| formula | space group | case | method | remark | result |
|---|---|---|---|---|---|
| monoclinic GeSi3TiZr | No. 5 | - | PET-MAD-S 1.6 (machine-learned potential) | - | atomic volume 15.8 Å^3/atom |
| tetragonal AuGaGeSe4 | No. 82 | - | vdW-DF-C09 | - | lowest zone-center optical phonon frequency (negative if imaginary) 40.67 cm^-1 |
| KMg4PAs2 | P4/mmm | - | TASK | - | effective mass of electrons 0.38 m_0 |
| tetragonal AlCo2Hf2Ir2Sn | No. 115 | - | PET-OMat-S (machine-learned potential) | - | formation energy from the elements -0.65 eV per atom |
| tetragonal CrN4Ti4 | No. 87 | +3.6% biaxial strain in the (001) plane | PBEsol | - | atomic volume 10.4 Å^3/atom |
| tetragonal Pt2SnSr5 | No. 140 | - | PBEsol | - | density of states within about 0.4 eV of the Fermi energy 0.548 states/eV per atom; G_H 17.41 GPa; E_VRH 44.88 GPa; single-crystal elastic constant C11 56.24 GPa; single-crystal elastic constant C12 32.19 GPa; single-crystal elastic constant C13 24.70 GPa |
| rhombohedral Mn6STe5 | No. 146 | +1.6% uniaxial strain along [11-20] | HISS | - | atomic volume 24.3 Å^3/atom |
| hexagonal Al3BRh6Y2 | No. 187 | - | r²SCAN | - | density of states within about 0.4 eV of the Fermi energy 0.402 states/eV per atom |
| monoclinic CrP4V3 | No. 6 | +2% biaxial strain in the (001) plane | r2SCAN+rVV10 | - | density of states within about 0.2 eV of the Fermi energy 0.541 states/eV per atom |
| hexagonal BiIn2Ni3 | No. 194 | - | MACE-MPA-0 (machine-learned potential) | - | aggregate shear-wave velocity V_S 2.080 km/s; Debye temperature from elastic wave velocities 262.6 K |
| orthorhombic CdO4Pb2Zn | No. 44 | - | HSE06 | doubtful: it relaxed to a cell whose proportions differ from the given one's by over 8% | computed bandgap energy 2.73 eV |
| monoclinic Mn2Na3O6Sb | No. 12 | - | r²SCAN | - | formation energy from the elements -1.94 eV per atom |
| triclinic C2H6N10O2 | No. 2 | - | GLLB-SC | doubtful | effective mass of electrons 3.13 m_0 |
| orthorhombic MoRu5 | No. 65 | at 6 GPa | r²SCAN | - | atomic volume 13.7 Å^3/atom |
| Al2SSe2 | I41md | -3.6% uniaxial strain along [110] | r²SCAN | - | atomic volume 27.1 Å^3/atom |
| monoclinic Hf2MnS3Se3 | No. 8 | - | rVV10 | - | mean bond length between the Hf site and its 6 nearest neighbours 2.613 Å |
| hexagonal NpCl3 (neptunium trichloride) | No. 176 | - | SevenNet-l3i5 (machine-learned potential) | - | single-crystal elastic constant C44 18.60 GPa; ν_VRH 0.291; polycrystalline longitudinal sound velocity 2.851 km/s; aggregate shear-wave velocity V_S 1.547 km/s; Debye temperature from elastic wave velocities 174.1 K |
| orthorhombic Au5NbPd3 | No. 44 | - | r²SCAN | - | formation energy from the elements -0.16 eV per atom |
| rhombohedral Co3GePdSi3 | No. 146 | - | r2SCAN-L | - | formation energy from the elements -0.24 eV per atom |
| tetragonal Gd2MoO6 | No. 121 | - | M06-SX | - | total magnetic moment per atom 1.56 μB per atom |
| Mn2Au4Ag3 | C2/m | - | PET-OMat-S (machine-learned potential) | without LO-TO splitting | highest phonon wavenumber at q = 0 (without LO–TO splitting) 163 cm^-1 |
| tetragonal SeV3 | No. 121 | - | r²SCAN | - | formation energy from the elements -0.31 eV per atom |
| tetragonal Fe4In5Ir | No. 123 | - | PBEsol+DMFT | - | long-time d-shell moment in the paramagnet (maximum over sites) 1.622 μ_B; highest instantaneous on-site magnetic moment of the d electrons 2.189 μ_B; effective mass enhancement 3.333 |
| trigonal S6SnTiZr | No. 156 | - | HSE06 | doubtful: it includes the strain energy of another functional's geometry | formation energy from the elements -1.16 eV per atom |
| trigonal Se8Sn3Zr | No. 164 | - | LDA | doubtful: it includes the strain energy of another functional's geometry | formation energy from the elements -0.52 eV per atom |
| tetragonal C4WZr4 | No. 87 | - | PET-OMat-S (machine-learned potential) | - | single-crystal elastic constant C44 116.8 GPa; ν_VRH 0.217; polycrystalline longitudinal sound velocity 6.776 km/s; aggregate shear-wave velocity V_S 4.076 km/s; Debye temperature from elastic wave velocities 561.7 K |
| cubic AuPt | No. 221 | - | r2SCAN+SOC | - | density of states within about 0.2 eV of the Fermi energy 0.684 states/eV per atom |
| trigonal Cd3Hg3SSe5 | No. 156 | - | PET-OMat-S+D3(BJ) (machine-learned potential) | - | single-crystal elastic constant C44 11.83 GPa; ν_VRH 0.374; polycrystalline longitudinal sound velocity 3.189 km/s; aggregate shear-wave velocity V_S 1.430 km/s; Debye temperature from elastic wave velocities 157.1 K |
| monoclinic BaRb2S4Zn2 | No. 12 | - | r²SCAN | - | bulk modulus K 23 GPa |
| Fe2Pd9Bi | I4/mmm | I4/mmm order with 56% unlike pairs | PBEsol | - | formation energy from the elements -0.11 eV per atom |
| MgHf2B6 | P6/mmm | - | AM05 | - | density of states within about 0.2 eV of the Fermi energy 0.163 states/eV per atom |
| cubic FeMg4Ni4Ru3Ti4 | No. 215 | - | SG4 | - | computed bandgap energy 0.00 eV |